Simulation summary

1. gaseous PH(NHMe), name: hydrido(methylamido)phosphorus: ωB97M-V//ωB97X-D3(BJ) (remark: not checked against measurements) adiabatic electron affinity 0.65 eV
2. amorphous SiO$_2$ surface with 4.1 OH groups per nm², band of the rock of CH3 bonded to C (mixed with the C-C stretch of CH3 bonded to C; rock of CH3 bonded to N; the lower in wavenumber of 2 such; 2 modes per cell) at the reacting site after the step O-H* + O-Hf(NEtMe)3* → (O)2Hf(NEtMe)2* + HNEtMe (earlier: Hf(NEtMe)4 binds at O-H and loses NEtMe as HNEtMe), 1.5 nm² supercell: DFT-PBEsol (remark: not checked against measurements; one small patch, and a learned potential made the glass; the product may have lower forms) infrared intensity (per cell, field normal to the surface) 36 km/mol
3. rutile TiO2 with 1 Bi for Ti and 1 Ta for Ti in 8 formula units, lowest arrangement found, stress-free, space group Cm, the ideal rutile cell's axes a ≤ b: PBEsol on r2SCAN+rVV10 geometries (remark: this method missed its lab check) optical permittivity along a 6.63, optical permittivity along b 6.63, optical permittivity along c 7.85
4. reaction Co(acac)3(g) + SiH3CH3(g) → CoSi(s) + 13/5 CH2CCHCCH(g) + 3 CO2(g) + 83/10 H2(g), acac: acetylacetonate: rev-vdW-DF2 (remark: this method missed its lab check, putting depositions too far uphill) electronic reaction energy 12.69 eV, reaction free energy with each gas at 1 bar (200 °C) 2.69 eV, reaction free energy with each gas at 1 bar (300 °C) 0.99 eV, reaction free energy with each gas at 1 bar (400 °C) -0.72 eV
5. SiF$_2$ on NH-terminated TiN(111), with 1 ML NH in the next-layer N sites, 1.08 intact molecules per nm²: vdW-DF2 (remark: an idealized termination) shortest bond from adsorbate Si to surface N 1.72 Å
6. Mn substituting Al at the metastable Σ5 (310)[001] symmetrical tilt grain boundary of θ-CuAl$_2$, solute on the Al site 0.4 Å away from the interface plane, boundary area of 0.91 nm² per solute atom: DFT-r2SCAN (remark: not checked against measurements) segregation energy from a substitutional site in bulk CuAl2 (negative if bound) -0.17 eV
7. the aqueous equilibrium [Zn(C2H3O2)(H2O)5]⁺ ⇌ [Zn(C2H3O2)(OH)(H2O)3] + H2O + H⁺, ligand, in any protonation state: acetate: r2SCAN-D4/SMD//B3LYP-D4 with no outer waters and a literature proton hydration energy (remark: the same calculation in ωB97M-V/SMD missed its lab check; the method's mean absolute error on like measurements is 4.0 log units) pKa at 25 °C 9.9
8. InGaZnO4 (P2/m), Sn on Ga's site next to a vacancy of Ga, Ga and Zn ordered in rows, charge -1, spin 1/2, about C1 symmetry, nucleus: O with 2 Ga at 1.88 to 2.21 Å and 2 Zn at 1.98 to 1.99 Å, 2.55 Å from the atom with the most spin: DD-PBE0 on HSE06 geometries (remark: this charge is never the stable one; the sign means little, as η is near 1) quadrupole coupling eQVzz/h of ¹⁷O -3.20 MHz
9. cubic Mo (Im-3m), freestanding (110) thin film (t = 1.12 nm), slab of 5 atomic layers, ordered F adlayer (7.1 atoms/nm²) on the top surface: PBEsol on rescaled r2SCAN geometries (remark: not checked against measurements) adsorption energy per F atom (against ½ F2, negative if bound, without zero-point energy) -4.08 eV
10. reaction SiN(C(CH3)(NCH3))(CH3)* → Me-amd* + Si* on Ni/Si-terminated NiSi(111), Me-amd: N,N'-dimethylacetamidinate: rev-vdW-DF2 (remark: not checked against measurements) reaction energy (each species adsorbed separately) -0.30 eV
11. an isolated pair of neutral Ca and Pd atoms, lowest electronic state found, relative to the separate atoms: scalar-relativistic r2SCAN (remark: not checked against measurements) interaction energy (0.25 Å apart) 9571.4 eV, interaction energy (0.3 Å apart) 6387.1 eV, interaction energy (0.35 Å apart) 4310.6 eV, interaction energy (0.4 Å apart) 3008.1 eV, interaction energy (0.45 Å apart) 2169.7 eV, interaction energy (0.5 Å apart) 1604.7 eV
12. NH$_3$-aided reaction of liquid water with Si(SiH$_3$)$_3$-Cl (a cluster model of silicon after a halogen etch) that breaks the Si-Cl bond, 3 additional explicit H₂O, etchant at 1 mol L⁻¹, associative reaction path: ωB97M-V/SMD//B3LYP-D4 (remark: this method missed its lab check) electronic energy of the reactant complex relative to the separated reactants -38.7 kJ/mol, electronic energy of the intermediate relative to the separated reactants (adduct) -49.1 kJ/mol, electronic energy of the second transition state relative to the separated reactants (Si-Cl breaks and 2 H transfers) -39.6 kJ/mol, electronic energy of the product complex relative to the separated reactants -109.1 kJ/mol
13. gas-phase dissociative ionization e⁻ + AlMe3(C2H4) → AlMe3⁺ + C2H4 + 2 e⁻: ωB97M-V//ωB97X-D3(BJ) (remark: not checked against measurements) thermochemical threshold energy at 0 K 9.20 eV
14. a shorted capacitor of wurtzite AlN (0001) between Pt(001) electrodes, 8 cation planes thick, fcc Pt strained to fit the film, abrupt single-domain model, at the interface that the polarization points away from: r2SCAN+rVV10 (remark: not checked against measurements) areal density of contacts from the film's N to the electrode's Pt 12.0 per nm², shortest length of contacts from the film's N to the electrode's Pt 2.07 Å, mean length of contacts from the film's N to the electrode's Pt 2.11 Å, areal density of contacts from the film's Al to the electrode's Pt 13.7 per nm², shortest length of contacts from the film's Al to the electrode's Pt 2.75 Å, mean length of contacts from the film's Al to the electrode's Pt 2.90 Å
15. an adlayer of CH3 on Al/Co-terminated CoAl(110), 0.91 nm² cell: r2SCAN+rVV10//rev-vdW-DF2 (remark: not checked against measurements; the slab's lower magnetic state isn't used) mean adsorption energy per adsorbate (negative if bound) (1.1 per nm²) -2.32 eV, mean adsorption energy per adsorbate (negative if bound) (3.3 per nm²) -2.32 eV, mean adsorption energy per adsorbate (negative if bound) (4.4 per nm²) -2.33 eV, mean adsorption energy per adsorbate (negative if bound) (6.6 per nm²) -2.00 eV, mean adsorption energy per adsorbate (negative if bound) (7.7 per nm²) -1.90 eV, mean adsorption energy per adsorbate (negative if bound) (8.8 per nm²) -1.80 eV
16. diffusion of Cu along the Σ9 (221)[1-10] symmetric tilt grain boundary of fcc Al: DFT-PBEsol (remark: the same calculation in r2SCAN missed its lab check) migration barrier of the pair of substitutional Cu and a vacancy on Al sites (along [1-10]) 0.57 eV, migration barrier of the pair of substitutional Cu and a vacancy on Al sites (along [11-4]) 1.03 eV, migration barrier of the Cu interstitial or interstitialcy (along [1-10]) 0.49 eV, migration barrier of the Cu interstitial or interstitialcy (along [11-4]) 0.99 eV
17. amorphous WO$_3$, OH coverage 4.1 nm⁻² (native WOx model), reaction O-H* + Ru(acac)3 → O-Ru(acac)2* + Hacac (Ru(acac)3 = tris(acetylacetonato)ruthenium), 1.46 nm² surface unit cell: rev-vdW-DF2//r2SCAN+rVV10 (remark: r2SCAN+rVV10 missed its lab check on barriers; a higher saddle may lie on the way; an unconfirmed saddle; one patch of a glass that a learned potential made) activation barrier (from the adsorbed state) 0.84 eV, transition-state energy (relative to the separated reactants) -0.48 eV
18. dissociation of adsorbed AlH(CH$_3$)$_2$Cl into adsorbed Al(CH$_3$)$_2$Cl and an adsorbed H atom on Al-terminated γ-TiAl(110): harmonic transition-state theory on rev-vdW-DF2 (remark: this method missed its lab check on barriers; the saddle has no imaginary mode on a rigid slab) log10 of the backward rate constant in s⁻¹ (300 °C, per site at unit coverages) 7.7
19. bare silicon (001) surface with a 2×1 reconstruction, band of the scissor of GeH2 bonded to Ge and Si (mixed with the scissor of GeH2 bonded to Ge; one mode per cell) at the reacting site after the step Ge2H6(g) → Ge2H5* + H* (at neighbouring atoms of two dimers in one row (bare Si and bare Si)), 2.4 nm² supercell: rev-vdW-DF2 (remark: not checked against measurements; the product may have lower forms) infrared intensity (per cell, field normal to the surface) 34 km/mol
20. amorphous In-Zn-O with In:Zn = 1:1, random O atom, free of defects: LAK with a full core hole on r2SCAN geometries (remark: such values missed their lab check; a learned potential made the glass) onset of the O K-edge absorption (where the cross-section reaches 0.25 Mb, with 1 eV broadening, calibrated to ZnO's measured peak, mean over 32 sites) 531.56 eV, onset of the O K-edge absorption (where the cross-section reaches 0.25 Mb, with 1 eV broadening, calibrated to ZnO's measured peak, lowest of 32 sites) 530.71 eV, onset of the O K-edge absorption (where the cross-section reaches 0.25 Mb, with 1 eV broadening, calibrated to ZnO's measured peak, highest of 32 sites) 532.29 eV, scatter (1σ) of the onset of the O K-edge absorption (over 32 sites) 0.41 eV, onset of the O K-edge absorption (where the cross-section reaches 0.25 Mb, with 1 eV broadening, calibrated to ZnO's measured peak, mean over the 10 sites where it's bonded to 2 In and 2 Zn) 531.81 eV, onset of the O K-edge absorption (where the cross-section reaches 0.25 Mb, with 1 eV broadening, calibrated to ZnO's measured peak, mean over the 9 sites where it's bonded to 3 In and 1 Zn) 531.49 eV
21. 4H-Ag (P6$_3$/mmc), r2SCAN lattice parameters and atomic positions: DFT-HSE06 product ρλ of resistivity and mean free path (constant mean free path, along a) 8.52 ×10⁻¹⁶ Ω m², product ρλ of resistivity and mean free path (constant mean free path, along c) 8.89 ×10⁻¹⁶ Ω m², product ρλ of resistivity and mean free path (constant mean free path, from the conductivity's mean over directions) 8.64 ×10⁻¹⁶ Ω m²
22. the reaction CH2C(C)CHO* + O* → CH2C(C)CO* + OH* on Ru(10-15): r2SCAN+rVV10//rev-vdW-DF2 (remark: not checked against measurements) reaction energy (each species adsorbed separately) 0.16 eV
23. amorphous InGaZnO$_4$ with one added Li atom, in charge state +1, mean value across supercells: r2SCAN+rVV10 on r2SCAN geometries (remark: not checked against measurements; a learned potential made the glass) barrier to migrate 10 Å from its lowest site 1.53 eV
24. gas-phase dissociative ionization e⁻ + AlH(OMe)2 → AlH(OMe)⁺ + OCH3 + 2 e⁻: PBE0-D3(BJ)//ωB97X-D3(BJ) (remark: not checked against measurements) thermochemical threshold energy at 0 K 11.57 eV
25. YAl3N4 (Cm), C on N's site, an ordered alloy, on the 2a site with 2 Al + 2 Y neighbours at a mean 1.99 Å: DFT-r2SCAN (remark: this charge state isn't settled) distance from the C atom to its nearest neighbour, Al (charge -1) 1.89 Å, displacement of the C atom from the lattice site (charge -1) 0.13 Å
26. gas-phase dissociative electron attachment e⁻ + HfCpMe → HfCp + CH3⁻: PBE0-D3(BJ)//ωB97X-D3(BJ) (remark: not checked against measurements) thermochemical threshold energy at 0 K 3.14 eV
27. oxygen-vacancy–sulfur complex near the interface of an amorphous HfO$_2$ film on amorphous InGa$_3$Zn$_2$O$_8$, z = 0.2 Å into amorphous HfO$_2$, with z = 0 at interface 1: DFT-HSE06 (remark: one site in one model) net spin moment (charge state +2) 0.00 μB, length of the S atom's shortest bond, to O (charge state +2) 1.66 Å, intrinsic atomic orbital (IAO) charge of the S atom (charge state +2) 0.08 e
28. interstitial N at the metastable form of the coincidence interface of Si-terminated NiSi2(111) with O-terminated α-quartz SiO2(0001), area per solute 0.88 nm², supercell with 7:4 surface cells, rotation angle 19.1°, in-plane strains in SiO$_2$ of 2.4% and 2.4%: DFT-PBEsol (remark: the same calculation in r2SCAN missed its lab check; an idealized interface, with no sites tried inside the SiO2; the partner has distorted; the clean interface may be only metastable; the fracture surfaces are metastable; the conductor would break within itself first; the bare oxygen-rich face may have a lower form) Rice-Wang change in the work of separation per solute atom (negative if embrittling) (solute on the NiSi2 fracture surface) -0.20 eV
29. wurtzite Al$_{0.67}$Sc$_{0.33}$N alloyed with Ca and Si at 2.08% and 2.08% of the cation sites, respectively, fully relaxed Al$_{30}$Sc$_{16}$SiCaN$_{48}$ supercell, one special quasi-random structure: DFT-HSE06 (remark: the same calculation in r2SCAN+rVV10 missed its lab check) electromechanical coupling kt² 21.3 %
30. amorphous Al$_2$O$_3$ with a surface OH density of 7.2 nm⁻², surface O atom (bonded to H and 2 Al; donating an H bond to O; 3.1 Å below the adsorbate-free surface's top heavy atom) beside intact adsorbed NH, surface coverage 0.90 nm⁻²: r2SCAN ΔSCF on r2SCAN+rVV10 geometries (remark: one small patch, and a learned potential made the glass; the surface is metastable, as it has a lower form; at best metastable, as a reacted form is lower; a bond of the surface opens) core-level O 1s binding energy (from the vacuum level of the adsorbate-free surface, calibrated to one measured line) 537.05 eV, core-level O 1s binding-energy shift (relative to the substrate's own line) 1.02 eV, initial-state part of the O 1s shift (relative to the substrate's own line) 0.46 eV, final-state (screening) part of the O 1s shift (relative to the substrate's own line) 0.56 eV
31. hydroxylated (-111) face of monoclinic-phase HfO$_2$ with singly coordinated OH at 2.3 nm⁻², bridging OH at 2.3 nm⁻² and molecular H$_2$O at 2.3 nm⁻², band of the torsion of OH bonded to Hf (3 modes per cell), 1.3 nm² supercell: r2SCAN+rVV10 (remark: such values missed their lab check in r2SCAN+rVV10) harmonic wavenumber (intensity-weighted mean) 574 cm-1, harmonic wavenumber with D in place of H 422 cm-1
32. the reaction CH3Br* → CH3* + Br* on Si-terminated hexagonal MoSi2(10-11): harmonic transition-state theory on rev-vdW-DF2 (remark: this method missed its lab check on barriers) log10 of the forward rate constant in s⁻¹ (200 °C) 3.9, log10 of the forward rate constant in s⁻¹ (300 °C) 5.3, log10 of the forward rate constant in s⁻¹ (400 °C) 6.2, log10 of the reaction probability per collision from the gas (300 °C) -6.0